Calculated properties

Compound & System & Theory & Remark & Result \\
\hline
the gas-phase protolysis Sn(OH)2Cl2 + H2O → Sn(OH)3Cl + HCl & - & ωB97X-D3(BJ) & - & singlet TS entropy relative to isolated reactants (T = 298 K, p = 1 bar) -163.1 J/(mol K); ZPE(TS) − ΣZPE(isolated reactants) for the singlet path -1.5 kJ mol⁻¹ \\
4H-SiC (P63mc) with a substitutional V concentration of 1.3×10²¹/cm³ (2.78% of C lattice sites) & ordered neutral dopant array, h-type site with 4 silicon neighbours, undoped r2SCAN cell, mirror (m) site symmetry, no spin-orbit coupling & r2SCAN meta-GGA & not checked against measurements; another form is close in energy, and other methods may prefer it & theoretical mean energy of the third-lowest minority-spin impurity band in the gap (above the valence band edge) 1.80 eV; theoretical bottom of the third-lowest minority-spin impurity band in the gap (above the valence band edge) 1.72 eV; theoretical top of the third-lowest minority-spin impurity band in the gap (above the valence band edge) 1.85 eV; filling of the third-lowest minority-spin impurity band in the gap 100 %; share on V of the third-lowest minority-spin impurity band in the gap 59 %; share on V's neighbors of the third-lowest minority-spin impurity band in the gap 14 % \\
substitutional chlorine impurity (Cl_O) in low-density (5.24 g cm⁻³) amorphous InGaZnO$_4$ & - & DD-PBE0 & a learned potential made the glass; not checked against measurements & standard deviation over sites of the Fermi level, counted upwards from the conduction band minimum, at which the ion takes two electrons and parts into a neutral O vacancy and a distant ion (charge +1) 0.21 eV \\
MoCl$_4$ on Al-precovered Mo(110) (14.3 Al/nm²) & surface cell area 1.12 nm² & optB88-vdW//rev-vdW-DF2 & the same calculation in rev-vdW-DF2 missed its lab check on clean surfaces; it may split as it lands; an adsorbed state may be short-lived & coverage-induced change in adsorption energy from the clean surface (positive if weaker) 2.09 eV \\
polar orthorhombic (Pca21) Hf0.5Zr0.5O2 with Ti on 12.5% of the cation sites & (111) film at +2% biaxial strain, one quasi-random Hf14Zr14Ti4O64 cell, lowest unconstrained path found for polarization reversal in 32 formula units & r2SCAN+rVV10 & - & cell volume per cation at the saddle point 33.76 Å^3; theoretical E$_g$ (at the transition state) 3.60 eV \\
the reaction CH3OH* → CH2OH* + H* on Ir(100) & - & rev-vdW-DF2 & not checked against measurements & Δ$_r$E for separately adsorbed species -0.49 eV \\
Si DB with Si_2O backbonding near the HfSiO$_4$/Si(001) interface & 0.7 Å into the Si from interface 1, the upper (001) face of Si against HfSiO4, total charge 0, reaction: Si-H + HCl → Si-Cl + H2 & HSE06 hybrid DFT & one path at one site in one model; the products have a lower arrangement; not checked against measurements & final-state energy relative to the isolated neutral passivated site and gas-phase HCl 0.47 eV \\
Hf(N(CH3)2)4 adsorbed on Si-terminated HfSi(210) (axes b < c < a) & - & rev-vdW-DF2 & - & d$_{min}$(Hf–Si), adsorbate Hf to surface Si 2.87 Å; shortest bond from adsorbate Hf to surface Hf 3.44 Å; d$_{min}$(N–Hf), adsorbate N to surface Hf 2.30 Å; d$_{min}$(C–Hf), adsorbate C to surface Hf 2.85 Å; d$_{min}$(H–Hf), adsorbate H to surface Hf 2.34 Å; max. Hf-N bond length (adsorbate) 2.34 Å \\